## Sc3Fe8Al (space group R3m)
r²SCAN results
magnetic moment per atom: 0.00 μB/atom

## EuRu2GeAs (space group I4mm)
r²SCAN results
atomic volume: 18.4 Å³/atom